Relaxed structures from a DFT study of these cases:
- a layer of atomic H on the Rh(100) surface; 10.4 H atoms/nm²
- subsurface interstitial H under the Rh(100) surface
- inward diffusion of H at the Rh(100) surface
- outward diffusion of H at the Rh(100) surface
- the transition state for diffusion of H into the Rh(100) surface

They can include metastable forms, forms that only their symmetry keeps from distorting, and reference structures, such as a clean host or a free molecule. Many lattices were held, and may come from another functional. Learned potentials proposed many of the starting structures, and made any amorphous part.

A slab (6 H and 48 Rh atoms), relaxed in rev-vdW-DF2 with the first 16 atoms held:
54
Lattice="7.6136 0 0 0 7.6136 0 0 0 23" pbc="T T F"
Rh 1.903 0 5.5
Rh 5.71 0 5.5
Rh 0 1.903 5.5
Rh 3.807 1.903 5.5
Rh 1.903 3.807 5.5
Rh 5.71 3.807 5.5
Rh 0 5.71 5.5
Rh 3.807 5.71 5.5
Rh 0 0 7.403
Rh 3.807 0 7.403
Rh 1.903 1.903 7.403
Rh 5.71 1.903 7.403
Rh 0 3.807 7.403
Rh 3.807 3.807 7.403
Rh 1.903 5.71 7.403
Rh 5.71 5.71 7.403
Rh 0 1.903 9.3
Rh 3.807 1.903 9.3
Rh 1.901 3.808 9.298
Rh 5.708 3.808 9.298
Rh 0 5.71 9.296
Rh 3.807 5.71 9.296
Rh 1.906 7.613 9.297
Rh 5.713 7.613 9.297
Rh 3.8 0.005 11.216
Rh 7.607 0.005 11.216
Rh 1.903 1.904 11.223
Rh 5.71 1.904 11.223
Rh 0.007 3.802 11.217
Rh 3.814 3.802 11.217
Rh 1.903 5.71 11.21
Rh 5.71 5.71 11.21
Rh 1.901 0.003 13.119
Rh 5.708 0.003 13.119
Rh 0 1.904 13.138
Rh 3.807 1.904 13.138
Rh 1.906 3.805 13.119
Rh 5.713 3.805 13.119
Rh 0 5.71 13.102
Rh 3.807 5.71 13.102
Rh 1.904 1.904 14.988
Rh 5.711 1.903 14.988
Rh 3.796 3.824 14.982
Rh 7.602 3.824 14.982
Rh 1.904 5.711 14.964
Rh 5.711 5.711 14.964
Rh 0.012 7.597 14.981
Rh 3.819 7.597 14.981
H 3.801 5.704 15.613
H 7.609 5.698 15.613
H 1.054 0.852 16.114
H 4.862 0.852 16.114
H 2.758 2.95 16.115
H 6.564 2.95 16.115

A slab (6 H and 48 Rh atoms), relaxed in rev-vdW-DF2 with the first 16 atoms held:
54
Lattice="7.6136 0 0 0 7.6136 0 0 0 23" pbc="T T F"
Rh 1.903 0 5.5
Rh 5.71 0 5.5
Rh 0 1.903 5.5
Rh 3.807 1.903 5.5
Rh 1.903 3.807 5.5
Rh 5.71 3.807 5.5
Rh 0 5.71 5.5
Rh 3.807 5.71 5.5
Rh 0 0 7.403
Rh 3.807 0 7.403
Rh 1.903 1.903 7.403
Rh 5.71 1.903 7.403
Rh 0 3.807 7.403
Rh 3.807 3.807 7.403
Rh 1.903 5.71 7.403
Rh 5.71 5.71 7.403
Rh 1.901 0.003 9.298
Rh 0 1.903 9.301
Rh 3.807 1.903 9.296
Rh 1.906 3.809 9.298
Rh 5.713 3.804 9.298
Rh 0 5.71 9.296
Rh 3.807 5.71 9.301
Rh 5.708 7.611 9.298
Rh 0.007 0.002 11.217
Rh 1.901 1.897 11.217
Rh 5.712 1.91 11.217
Rh 3.8 3.809 11.217
Rh 7.607 3.805 11.217
Rh 1.906 5.703 11.217
Rh 5.708 5.717 11.217
Rh 3.814 7.612 11.217
Rh 5.713 0.003 13.12
Rh 0 1.903 13.14
Rh 3.807 1.904 13.099
Rh 1.901 3.804 13.12
Rh 5.708 3.809 13.12
Rh 0 5.71 13.099
Rh 3.807 5.71 13.14
Rh 1.907 7.611 13.12
Rh 3.796 0.008 14.981
Rh 1.912 1.915 14.981
Rh 5.703 1.892 14.98
Rh 0.012 3.815 14.98
Rh 3.819 3.799 14.98
Rh 1.896 5.721 14.98
Rh 5.719 5.699 14.981
Rh 7.603 7.605 14.981
H 3.796 1.899 15.624
H 7.605 5.719 15.625
H 6.563 0.853 16.111
H 1.054 2.957 16.111
H 4.862 4.655 16.111
H 2.757 6.76 16.111

A slab (6 H and 48 Rh atoms), relaxed in rev-vdW-DF2 with the first 16 atoms held:
54
Lattice="7.6136 0 0 0 7.6136 0 0 0 23" pbc="T T F"
Rh 1.903 0 5.5
Rh 5.71 0 5.5
Rh 0 1.903 5.5
Rh 3.807 1.903 5.5
Rh 1.903 3.807 5.5
Rh 5.71 3.807 5.5
Rh 0 5.71 5.5
Rh 3.807 5.71 5.5
Rh 0 0 7.403
Rh 3.807 0 7.403
Rh 1.903 1.903 7.403
Rh 5.71 1.903 7.403
Rh 0 3.807 7.403
Rh 3.807 3.807 7.403
Rh 1.903 5.71 7.403
Rh 5.71 5.71 7.403
Rh 1.905 0 9.296
Rh 5.711 0 9.296
Rh 0.001 1.904 9.299
Rh 3.808 1.904 9.299
Rh 1.902 3.807 9.299
Rh 5.709 3.807 9.299
Rh 3.806 5.71 9.296
Rh 7.612 5.711 9.296
Rh 3.805 0.003 11.214
Rh 7.612 0.002 11.214
Rh 1.898 1.904 11.222
Rh 5.705 1.904 11.222
Rh 0.006 3.806 11.222
Rh 3.813 3.806 11.222
Rh 1.905 5.708 11.214
Rh 5.712 5.708 11.214
Rh 1.905 0.002 13.105
Rh 5.712 0.003 13.105
Rh 3.804 1.907 13.132
Rh 7.611 1.907 13.131
Rh 1.907 3.803 13.131
Rh 5.713 3.803 13.131
Rh -0.001 5.708 13.105
Rh 3.806 5.707 13.105
Rh 1.91 1.899 14.985
Rh 5.718 1.899 14.985
Rh 3.801 3.811 14.985
Rh 7.608 3.811 14.985
Rh 1.9 5.72 14.984
Rh 5.708 5.721 14.985
Rh 0.006 7.602 14.984
Rh 3.812 7.601 14.986
H 1.864 0.119 15.623
H 5.656 0.116 15.623
H 0.012 5.596 15.618
H 3.821 5.606 15.615
H 2.856 2.855 16.126
H 6.664 2.854 16.126

A slab (6 H and 48 Rh atoms), relaxed in rev-vdW-DF2 with the first 16 atoms held:
54
Lattice="7.6136 0 0 0 7.6136 0 0 0 23" pbc="T T F"
Rh 1.903 0 5.5
Rh 5.71 0 5.5
Rh 0 1.903 5.5
Rh 3.807 1.903 5.5
Rh 1.903 3.807 5.5
Rh 5.71 3.807 5.5
Rh 0 5.71 5.5
Rh 3.807 5.71 5.5
Rh 0 0 7.403
Rh 3.807 0 7.403
Rh 1.903 1.903 7.403
Rh 5.71 1.903 7.403
Rh 0 3.807 7.403
Rh 3.807 3.807 7.403
Rh 1.903 5.71 7.403
Rh 5.71 5.71 7.403
Rh 1.901 0.003 9.297
Rh 0.001 1.904 9.299
Rh 3.807 1.903 9.297
Rh 1.904 3.808 9.296
Rh 5.713 3.804 9.297
Rh -0.001 5.711 9.297
Rh 3.807 5.71 9.3
Rh 5.709 7.612 9.299
Rh 1.902 1.898 11.21
Rh 5.708 1.909 11.22
Rh 3.805 3.81 11.218
Rh 7.608 3.805 11.21
Rh 1.906 5.709 11.218
Rh 5.706 5.717 11.221
Rh 0.005 7.611 11.22
Rh 3.813 7.609 11.222
Rh 1.906 0.001 13.128
Rh 5.714 0.004 13.129
Rh 3.807 1.901 13.101
Rh 7.611 1.901 13.133
Rh 1.902 3.805 13.094
Rh 5.711 3.809 13.128
Rh 3.807 5.71 13.141
Rh 7.612 5.71 13.101
Rh 3.794 0.01 14.987
Rh 7.61 0.002 14.984
Rh 1.906 1.92 14.962
Rh 5.713 1.9 14.984
Rh 0.017 3.809 14.963
Rh 3.805 3.793 14.999
Rh 1.89 5.708 14.999
Rh 5.72 5.697 14.986
H 3.903 1.806 15.64
H 1.928 3.835 15.62
H 7.521 5.789 15.636
H 6.657 0.947 16.126
H 4.861 4.66 16.116
H 2.756 6.764 16.116

A slab (6 H and 48 Rh atoms), relaxed in rev-vdW-DF2 with the first 16 atoms held:
54
Lattice="7.6136 0 0 0 7.6136 0 0 0 23" pbc="T T F"
Rh 1.903 0 5.5
Rh 5.71 0 5.5
Rh 0 1.903 5.5
Rh 3.807 1.903 5.5
Rh 1.903 3.807 5.5
Rh 5.71 3.807 5.5
Rh 0 5.71 5.5
Rh 3.807 5.71 5.5
Rh 0 0 7.403
Rh 3.807 0 7.403
Rh 1.903 1.903 7.403
Rh 5.71 1.903 7.403
Rh 0 3.807 7.403
Rh 3.807 3.807 7.403
Rh 1.903 5.71 7.403
Rh 5.71 5.71 7.403
Rh 1.902 0.003 9.298
Rh 0 1.903 9.298
Rh 3.808 1.903 9.297
Rh 1.903 3.806 9.297
Rh 5.713 3.805 9.298
Rh -0.001 5.711 9.296
Rh 3.807 5.71 9.3
Rh 5.709 7.613 9.299
Rh 1.904 1.903 11.205
Rh 5.706 1.909 11.219
Rh -0.001 3.807 11.205
Rh 3.807 3.812 11.225
Rh 1.908 5.71 11.225
Rh 5.703 5.717 11.221
Rh 0.006 7.61 11.219
Rh 3.813 7.607 11.221
Rh 1.907 0.004 13.119
Rh 5.711 0.001 13.126
Rh 3.802 1.903 13.101
Rh 7.612 1.902 13.128
Rh 1.899 3.802 13.112
Rh 5.714 3.811 13.118
Rh 0 5.705 13.1
Rh 3.803 5.706 13.153
Rh 1.893 1.909 14.949
Rh 0.005 3.797 14.949
Rh 3.793 0.018 14.985
Rh 7.607 0.004 14.978
Rh 5.715 1.897 14.978
Rh 3.805 3.78 15.019
Rh 1.876 5.708 15.019
Rh 5.729 5.697 14.985
H 3.904 1.864 15.639
H 7.58 5.803 15.638
H 2.526 4.43 16.045
H 6.664 0.954 16.125
H 4.951 4.56 16.092
H 2.656 6.853 16.092

A slab (6 H and 48 Rh atoms), relaxed in rev-vdW-DF2 with the first 16 atoms held:
54
Lattice="7.6136 0 0 0 7.6136 0 0 0 23" pbc="T T F"
Rh 1.903 0 5.5
Rh 5.71 0 5.5
Rh 0 1.903 5.5
Rh 3.807 1.903 5.5
Rh 1.903 3.807 5.5
Rh 5.71 3.807 5.5
Rh 0 5.71 5.5
Rh 3.807 5.71 5.5
Rh 0 0 7.403
Rh 3.807 0 7.403
Rh 1.903 1.903 7.403
Rh 5.71 1.903 7.403
Rh 0 3.807 7.403
Rh 3.807 3.807 7.403
Rh 1.903 5.71 7.403
Rh 5.71 5.71 7.403
Rh 1.901 0.003 9.297
Rh 5.71 -0.001 9.297
Rh 0.002 1.905 9.298
Rh 3.806 1.903 9.298
Rh 1.903 3.808 9.3
Rh 5.713 3.804 9.299
Rh 0 5.711 9.296
Rh 3.806 5.71 9.3
Rh 1.896 1.891 11.212
Rh 5.714 1.902 11.22
Rh 3.807 3.81 11.2
Rh 7.608 3.805 11.212
Rh 1.902 5.715 11.218
Rh 5.711 5.724 11.218
Rh 0.003 7.61 11.226
Rh 3.815 7.611 11.216
Rh 5.715 0.002 13.136
Rh 3.804 1.868 13.114
Rh 7.613 1.899 13.146
Rh 1.867 3.804 13.128
Rh 5.749 3.81 13.131
Rh 0 5.712 13.11
Rh 1.902 7.613 13.126
H 3.807 3.824 13.219
Rh 3.806 5.749 13.157
Rh 0 0.004 14.992
Rh 3.791 0.012 15.006
Rh 1.891 1.906 14.976
Rh 5.72 1.892 15.009
Rh 0.019 3.809 14.978
Rh 1.88 5.72 15.009
Rh 5.734 5.705 15.009
Rh 3.795 3.782 15.075
H 3.877 1.97 15.672
H 7.597 5.717 15.651
H 6.651 0.933 16.146
H 4.882 4.665 16.142
H 2.737 6.762 16.132

A slab (6 H and 48 Rh atoms), relaxed in rev-vdW-DF2 with the first 16 atoms held:
54
Lattice="7.6136 0 0 0 7.6136 0 0 0 23" pbc="T T F"
Rh 1.903 0 5.5
Rh 5.71 0 5.5
Rh 0 1.903 5.5
Rh 3.807 1.903 5.5
Rh 1.903 3.807 5.5
Rh 5.71 3.807 5.5
Rh 0 5.71 5.5
Rh 3.807 5.71 5.5
Rh 0 0 7.403
Rh 3.807 0 7.403
Rh 1.903 1.903 7.403
Rh 5.71 1.903 7.403
Rh 0 3.807 7.403
Rh 3.807 3.807 7.403
Rh 1.903 5.71 7.403
Rh 5.71 5.71 7.403
Rh 1.9 0.004 9.298
Rh 5.71 0 9.298
Rh 0.002 1.905 9.299
Rh 3.805 1.905 9.298
Rh 1.904 3.808 9.298
Rh 5.714 3.804 9.298
Rh 0.001 5.708 9.298
Rh 3.806 5.71 9.301
Rh 1.906 1.892 11.209
Rh 5.705 1.909 11.222
Rh 3.809 3.811 11.218
Rh 7.602 3.81 11.208
Rh 1.908 5.713 11.218
Rh 5.707 5.719 11.221
Rh 0.006 7.609 11.222
Rh 3.816 7.61 11.221
Rh 5.735 0.025 13.103
Rh 0.001 1.905 13.12
Rh 3.796 1.904 13.106
Rh 1.901 3.804 13.105
Rh 5.708 3.807 13.126
Rh 0.001 5.699 13.105
Rh 3.78 5.684 13.137
Rh 1.904 7.612 13.126
H 4.771 6.675 14.308
Rh 1.864 1.946 14.945
Rh 0.043 3.768 14.945
Rh 0 0.005 14.992
Rh 5.717 1.902 14.992
Rh 3.791 3.777 14.993
Rh 1.874 5.693 14.994
Rh 3.671 0.116 15.128
Rh 5.826 5.574 15.127
H 3.968 1.921 15.717
H 0.016 5.883 15.72
H 6.628 0.918 16.131
H 4.846 4.541 16.166
H 2.646 6.742 16.167

A slab (6 H and 48 Rh atoms), relaxed in rev-vdW-DF2 with the first 16 atoms held:
54
Lattice="7.6136 0 0 0 7.6136 0 0 0 23" pbc="T T F"
Rh 1.903 0 5.5
Rh 5.71 0 5.5
Rh 0 1.903 5.5
Rh 3.807 1.903 5.5
Rh 1.903 3.807 5.5
Rh 5.71 3.807 5.5
Rh 0 5.71 5.5
Rh 3.807 5.71 5.5
Rh 0 0 7.403
Rh 3.807 0 7.403
Rh 1.903 1.903 7.403
Rh 5.71 1.903 7.403
Rh 0 3.807 7.403
Rh 3.807 3.807 7.403
Rh 1.903 5.71 7.403
Rh 5.71 5.71 7.403
Rh 1.901 0.003 9.297
Rh 5.709 0 9.299
Rh 0.002 1.904 9.298
Rh 3.806 1.903 9.296
Rh 1.904 3.807 9.297
Rh 5.713 3.804 9.3
Rh 0.001 5.711 9.298
Rh 3.805 5.709 9.301
Rh 0.009 0.002 11.221
Rh 3.81 0.001 11.217
Rh 1.902 1.897 11.216
Rh 5.707 1.906 11.22
Rh 3.801 3.805 11.219
Rh 7.612 3.798 11.21
Rh 1.905 5.709 11.217
Rh 5.707 5.716 11.2
Rh 1.908 0.004 13.126
Rh 5.712 0.037 13.141
Rh 0.004 1.903 13.145
Rh 3.8 1.904 13.111
Rh 1.901 3.801 13.123
Rh 5.713 3.772 13.129
Rh 0.033 5.706 13.113
Rh 3.766 5.706 13.158
H 5.685 5.729 13.238
Rh 0.013 0.015 15.006
Rh 3.78 0.02 15.013
Rh 1.902 1.92 14.963
Rh 5.712 1.902 15.007
Rh 0.031 3.8 14.979
Rh 3.794 3.779 15.005
Rh 1.889 5.709 15.003
Rh 5.729 5.704 15.084
H 3.858 1.896 15.657
H 7.524 5.738 15.667
H 6.675 0.957 16.146
H 4.843 4.609 16.144
H 2.749 6.761 16.134

A slab (6 H and 48 Rh atoms), relaxed in rev-vdW-DF2 with the first 16 atoms held:
54
Lattice="7.6136 0 0 0 7.6136 0 0 0 23" pbc="T T F"
Rh 1.903 0 5.5
Rh 5.71 0 5.5
Rh 0 1.903 5.5
Rh 3.807 1.903 5.5
Rh 1.903 3.807 5.5
Rh 5.71 3.807 5.5
Rh 0 5.71 5.5
Rh 3.807 5.71 5.5
Rh 0 0 7.403
Rh 3.807 0 7.403
Rh 1.903 1.903 7.403
Rh 5.71 1.903 7.403
Rh 0 3.807 7.403
Rh 3.807 3.807 7.403
Rh 1.903 5.71 7.403
Rh 5.71 5.71 7.403
Rh 1.899 0.003 9.298
Rh 5.71 0 9.297
Rh 0.001 1.905 9.299
Rh 3.808 1.902 9.298
Rh 1.903 3.807 9.299
Rh 5.713 3.802 9.298
Rh 3.806 5.709 9.3
Rh 7.613 5.712 9.298
Rh 1.902 1.893 11.213
Rh 5.704 1.91 11.221
Rh 3.806 3.809 11.22
Rh 7.603 3.806 11.212
Rh 1.906 5.71 11.22
Rh 5.708 5.716 11.216
Rh 0.007 7.608 11.221
Rh 3.812 7.611 11.216
Rh 5.713 0.002 13.124
Rh 3.807 1.901 13.107
Rh 7.61 1.9 13.132
Rh 1.875 3.778 13.087
Rh 5.71 3.811 13.126
Rh 3.837 5.74 13.126
Rh 7.611 5.71 13.107
Rh 1.908 7.613 13.127
H 2.856 4.755 14.267
Rh 3.8 0.022 15
Rh 7.592 0.029 14.978
Rh 1.9 1.919 14.962
Rh 5.74 1.881 14.976
Rh 0.016 3.802 14.961
Rh 5.733 5.702 14.999
Rh 3.903 3.687 15.125
Rh 1.784 5.802 15.123
H 3.809 1.862 15.699
H 7.574 5.76 15.702
H 6.684 0.973 16.151
H 4.958 4.644 16.164
H 2.747 6.85 16.163

A slab (6 H and 48 Rh atoms), relaxed in rev-vdW-DF2 with the first 16 atoms held:
54
Lattice="7.6136 0 0 0 7.6136 0 0 0 23" pbc="T T F"
Rh 1.903 0 5.5
Rh 5.71 0 5.5
Rh 0 1.903 5.5
Rh 3.807 1.903 5.5
Rh 1.903 3.807 5.5
Rh 5.71 3.807 5.5
Rh 0 5.71 5.5
Rh 3.807 5.71 5.5
Rh 0 0 7.403
Rh 3.807 0 7.403
Rh 1.903 1.903 7.403
Rh 5.71 1.903 7.403
Rh 0 3.807 7.403
Rh 3.807 3.807 7.403
Rh 1.903 5.71 7.403
Rh 5.71 5.71 7.403
Rh 1.901 0.002 9.299
Rh 5.709 0.001 9.298
Rh -0.001 1.904 9.298
Rh 3.808 1.903 9.296
Rh 1.905 3.807 9.299
Rh 5.713 3.805 9.298
Rh 3.807 5.709 9.3
Rh 7.612 5.711 9.3
Rh 1.897 1.905 11.206
Rh 5.705 1.909 11.217
Rh 3.795 3.814 11.216
Rh 7.61 3.8 11.216
Rh 1.908 5.71 11.229
Rh 5.709 5.719 11.212
Rh 0.006 7.608 11.217
Rh 3.815 7.607 11.219
Rh 1.932 0.034 13.103
Rh 5.711 0.005 13.129
Rh 3.81 1.905 13.093
Rh 7.61 1.904 13.133
Rh 1.9 3.807 13.127
Rh 5.711 3.809 13.112
Rh 3.812 5.705 13.14
Rh 7.582 5.682 13.107
H 0.998 6.618 14.25
Rh 3.808 0.009 15
Rh 1.918 1.915 14.965
Rh 5.688 1.927 14.973
Rh 0.007 3.8 14.977
Rh 3.842 3.769 14.98
Rh 5.708 5.697 14.977
Rh 7.522 0.09 15.071
Rh 2.016 5.597 15.156
H 3.708 1.824 15.662
H 4.882 4.632 16.113
H 6.595 1.047 16.204
H 0.966 4.636 16.194
H 2.884 6.727 16.194

A slab (6 H and 48 Rh atoms), relaxed in rev-vdW-DF2 with the first 16 atoms held:
54
Lattice="7.6136 0 0 0 7.6136 0 0 0 23" pbc="T T F"
Rh 1.903 0 5.5
Rh 5.71 0 5.5
Rh 0 1.903 5.5
Rh 3.807 1.903 5.5
Rh 1.903 3.807 5.5
Rh 5.71 3.807 5.5
Rh 0 5.71 5.5
Rh 3.807 5.71 5.5
Rh 0 0 7.403
Rh 3.807 0 7.403
Rh 1.903 1.903 7.403
Rh 5.71 1.903 7.403
Rh 0 3.807 7.403
Rh 3.807 3.807 7.403
Rh 1.903 5.71 7.403
Rh 5.71 5.71 7.403
Rh 1.901 0.002 9.298
Rh 5.71 -0.001 9.304
Rh 3.813 1.897 9.295
Rh 7.61 1.899 9.298
Rh 1.904 3.808 9.27
Rh 5.712 3.805 9.297
Rh 3.812 5.716 9.298
Rh 7.607 5.717 9.295
Rh 1.902 1.859 11.226
Rh 5.707 1.902 11.234
H 1.9 3.804 11.213
Rh 3.843 3.812 11.233
Rh 7.569 3.805 11.226
Rh 1.908 5.747 11.233
Rh 5.707 5.724 11.232
Rh 3.821 7.611 11.233
Rh 7.612 7.61 11.234
Rh 1.907 -0.001 13.142
Rh 5.713 0.003 13.147
Rh 3.81 1.897 13.128
Rh 5.71 3.81 13.141
Rh 7.608 5.713 13.128
Rh 7.609 1.898 13.165
Rh 1.901 3.805 13.175
Rh 3.812 5.716 13.173
Rh 3.791 0.01 15.009
Rh 7.611 0.002 15.009
Rh 1.907 1.914 14.983
Rh 5.713 1.9 15.008
Rh 0.011 3.81 14.983
Rh 3.811 3.792 15.011
Rh 1.889 5.713 15.011
Rh 5.721 5.695 15.01
H 3.831 1.91 15.655
H 0.002 5.738 15.655
H 4.864 4.651 16.138
H 2.747 6.767 16.138
H 6.65 0.94 16.151

A slab (6 H and 48 Rh atoms), relaxed in rev-vdW-DF2 with the first 16 atoms held:
54
Lattice="7.6136 0 0 0 7.6136 0 0 0 23" pbc="T T F"
Rh 1.903 0 5.5
Rh 5.71 0 5.5
Rh 0 1.903 5.5
Rh 3.807 1.903 5.5
Rh 1.903 3.807 5.5
Rh 5.71 3.807 5.5
Rh 0 5.71 5.5
Rh 3.807 5.71 5.5
Rh 0 0 7.403
Rh 3.807 0 7.403
Rh 1.903 1.903 7.403
Rh 5.71 1.903 7.403
Rh 0 3.807 7.403
Rh 3.807 3.807 7.403
Rh 1.903 5.71 7.403
Rh 5.71 5.71 7.403
Rh 1.9 0.011 9.295
Rh 0.003 1.907 9.302
Rh 3.808 1.895 9.292
Rh 1.902 3.805 9.298
Rh 5.721 3.803 9.295
Rh 3.809 5.712 9.301
Rh 7.606 5.711 9.292
Rh 5.708 7.612 9.302
Rh 3.819 0.002 11.23
Rh 7.608 0.008 11.238
Rh 1.897 1.892 11.224
Rh 5.718 1.897 11.238
Rh 3.86 3.755 11.178
Rh 7.602 3.801 11.224
Rh 5.713 5.722 11.23
Rh 1.853 5.763 11.178
H 2.865 4.768 12.182
Rh 1.905 0.003 13.144
Rh 3.804 1.899 13.127
Rh 5.713 3.809 13.144
Rh 7.609 5.707 13.127
Rh 5.72 0.009 13.155
Rh 7.607 1.896 13.169
Rh 1.85 3.754 13.201
Rh 3.86 5.763 13.229
Rh 3.79 0.025 15.033
Rh 1.906 1.9 15.003
Rh 5.708 1.9 15.017
Rh 3.812 3.788 15.019
Rh 7.61 3.809 15.003
Rh 1.885 5.715 15.019
Rh 5.735 5.693 15.033
Rh 7.61 7.612 15.017
H 3.84 1.981 15.69
H 0.078 5.752 15.69
H 4.865 4.641 16.148
H 2.736 6.77 16.146
H 6.638 0.928 16.155

A slab (6 H and 48 Rh atoms), relaxed in rev-vdW-DF2 with the first 16 atoms held:
54
Lattice="7.6136 0 0 0 7.6136 0 0 0 23" pbc="T T F"
Rh 1.903 0 5.5
Rh 5.71 0 5.5
Rh 0 1.903 5.5
Rh 3.807 1.903 5.5
Rh 1.903 3.807 5.5
Rh 5.71 3.807 5.5
Rh 0 5.71 5.5
Rh 3.807 5.71 5.5
Rh 0 0 7.403
Rh 3.807 0 7.403
Rh 1.903 1.903 7.403
Rh 5.71 1.903 7.403
Rh 0 3.807 7.403
Rh 3.807 3.807 7.403
Rh 1.903 5.71 7.403
Rh 5.71 5.71 7.403
Rh 0.002 1.905 9.271
Rh 3.807 1.903 9.295
Rh 1.91 3.814 9.297
Rh 5.707 3.811 9.296
Rh 0 5.71 9.295
Rh 3.805 5.709 9.306
Rh 1.907 7.61 9.296
Rh 5.703 7.607 9.297
Rh 1.939 1.897 11.225
Rh 5.669 1.909 11.232
H 7.609 1.898 11.235
Rh 3.805 3.817 11.235
Rh 7.607 3.842 11.225
Rh 1.913 5.708 11.235
Rh 5.702 5.719 11.231
Rh 0.005 7.573 11.232
Rh 3.816 7.605 11.232
Rh 3.804 1.902 13.126
Rh 1.906 3.81 13.147
Rh 5.705 3.815 13.146
Rh 7.612 5.707 13.126
Rh 1.912 7.608 13.146
Rh -0.001 1.903 13.195
Rh 3.806 5.709 13.168
Rh 5.706 7.61 13.154
Rh 3.79 0.008 15.01
Rh 1.911 1.917 14.983
Rh 5.709 1.898 15.011
Rh 0.014 3.814 14.983
Rh 3.808 3.79 15.011
Rh 1.887 5.71 15.011
Rh 5.718 5.693 15.01
Rh 7.608 7.611 15.012
H 3.827 1.945 15.662
H 0.04 5.739 15.663
H 6.61 0.899 16.149
H 4.849 4.657 16.139
H 2.76 6.746 16.14

A slab (6 H and 48 Rh atoms), relaxed in rev-vdW-DF2 with the first 16 atoms held:
54
Lattice="7.6136 0 0 0 7.6136 0 0 0 23" pbc="T T F"
Rh 1.903 0 5.5
Rh 5.71 0 5.5
Rh 0 1.903 5.5
Rh 3.807 1.903 5.5
Rh 1.903 3.807 5.5
Rh 5.71 3.807 5.5
Rh 0 5.71 5.5
Rh 3.807 5.71 5.5
Rh 0 0 7.403
Rh 3.807 0 7.403
Rh 1.903 1.903 7.403
Rh 5.71 1.903 7.403
Rh 0 3.807 7.403
Rh 3.807 3.807 7.403
Rh 1.903 5.71 7.403
Rh 5.71 5.71 7.403
Rh 1.893 0.004 9.296
Rh 5.711 0.001 9.298
Rh 0 1.903 9.301
Rh 3.806 1.912 9.292
Rh 1.905 3.809 9.301
Rh 5.714 3.797 9.296
Rh 0.008 5.71 9.292
Rh 3.802 5.705 9.301
Rh 0.008 0.001 11.233
Rh 3.762 0.049 11.175
Rh 1.891 1.907 11.227
Rh 5.711 1.911 11.233
Rh 0.003 3.794 11.227
Rh 3.801 3.804 11.231
Rh 1.901 5.704 11.231
Rh 5.759 5.666 11.175
H 4.753 6.657 12.196
Rh 1.903 0 13.144
Rh 3.804 1.905 13.127
Rh 1.892 3.795 13.143
Rh 5.71 3.806 13.144
Rh 0.002 5.707 13.127
Rh 5.763 0.053 13.212
Rh 0.008 1.911 13.167
Rh 3.75 5.653 13.228
Rh 0.012 0.004 15.034
Rh 3.783 0.012 15.022
Rh 1.91 1.918 14.985
Rh 5.715 1.915 15.034
Rh 0.015 3.813 14.984
Rh 3.806 3.773 15.03
Rh 1.87 5.709 15.03
Rh 5.723 5.686 15.023
H 3.847 1.846 15.684
H 7.553 5.765 15.687
H 4.867 4.639 16.147
H 2.74 6.766 16.147
H 6.683 0.972 16.167

A slab (6 H and 48 Rh atoms), relaxed in rev-vdW-DF2 with the first 16 atoms held:
54
Lattice="7.6136 0 0 0 7.6136 0 0 0 23" pbc="T T F"
Rh 1.903 0 5.5
Rh 5.71 0 5.5
Rh 0 1.903 5.5
Rh 3.807 1.903 5.5
Rh 1.903 3.807 5.5
Rh 5.71 3.807 5.5
Rh 0 5.71 5.5
Rh 3.807 5.71 5.5
Rh 0 0 7.403
Rh 3.807 0 7.403
Rh 1.903 1.903 7.403
Rh 5.71 1.903 7.403
Rh 0 3.807 7.403
Rh 3.807 3.807 7.403
Rh 1.903 5.71 7.403
Rh 5.71 5.71 7.403
Rh 1.902 0.001 9.299
Rh 0.002 1.905 9.299
Rh 3.807 1.9 9.296
Rh 1.904 3.808 9.298
Rh 5.712 3.806 9.299
Rh 3.806 5.71 9.299
Rh 7.611 5.711 9.296
Rh 5.709 7.613 9.298
Rh 3.811 0.001 11.217
Rh 1.898 1.898 11.217
Rh 5.704 1.911 11.219
Rh 3.806 3.809 11.219
Rh 7.608 3.802 11.216
Rh 1.905 5.709 11.219
Rh 5.711 5.715 11.217
Rh 0.008 7.607 11.219
Rh 5.712 0.001 13.117
Rh 3.803 1.898 13.111
Rh 7.585 1.875 13.125
Rh 1.932 3.835 13.101
Rh 5.708 3.809 13.12
Rh 3.808 5.711 13.128
Rh 7.608 5.707 13.11
Rh 1.906 7.612 13.12
H 0.968 2.868 14.279
Rh 5.701 1.891 14.99
Rh 3.817 3.802 14.993
Rh 1.897 5.721 14.993
Rh 5.676 5.73 14.974
Rh 3.828 7.578 14.974
Rh 7.601 7.606 14.99
Rh 2.014 1.79 15.095
Rh 7.503 3.915 15.092
H 3.755 2.089 15.738
H 0.174 5.665 15.73
H 6.661 0.951 16.131
H 4.848 4.68 16.121
H 2.78 6.747 16.122

A slab (6 H and 48 Rh atoms), relaxed in rev-vdW-DF2 with the first 16 atoms held:
54
Lattice="7.6136 0 0 0 7.6136 0 0 0 23" pbc="T T F"
Rh 1.903 0 5.5
Rh 5.71 0 5.5
Rh 0 1.903 5.5
Rh 3.807 1.903 5.5
Rh 1.903 3.807 5.5
Rh 5.71 3.807 5.5
Rh 0 5.71 5.5
Rh 3.807 5.71 5.5
Rh 0 0 7.403
Rh 3.807 0 7.403
Rh 1.903 1.903 7.403
Rh 5.71 1.903 7.403
Rh 0 3.807 7.403
Rh 3.807 3.807 7.403
Rh 1.903 5.71 7.403
Rh 5.71 5.71 7.403
Rh 1.9 0.004 9.299
Rh 5.709 0 9.298
Rh 0 1.905 9.299
Rh 3.808 1.902 9.296
Rh 1.905 3.806 9.299
Rh 5.713 3.805 9.298
Rh 3.808 5.709 9.299
Rh 7.611 5.712 9.299
Rh 3.82 0.002 11.217
Rh 1.901 1.902 11.21
Rh 5.706 1.907 11.226
Rh 3.808 3.804 11.217
Rh 7.602 3.795 11.217
Rh 1.909 5.708 11.195
Rh 5.712 5.716 11.216
Rh 0.001 7.612 11.215
Rh 1.904 0.036 13.136
Rh 5.716 0.004 13.136
Rh 3.808 1.903 13.107
Rh 7.609 1.899 13.139
Rh 1.897 3.774 13.137
Rh 5.711 3.81 13.129
H 1.926 5.716 13.13
Rh 7.579 5.706 13.141
Rh 3.847 5.709 13.153
Rh 3.807 0.022 15.01
Rh 7.597 0.018 14.99
Rh 1.909 1.911 14.978
Rh 5.713 1.903 14.989
Rh 0 3.797 14.992
Rh 3.823 3.78 15.007
Rh 5.71 5.703 14.994
Rh 1.889 5.719 15.068
H 3.762 1.898 15.657
H 6.668 0.962 16.141
H 4.854 4.656 16.13
H 0.893 4.77 16.163
H 2.77 6.787 16.154
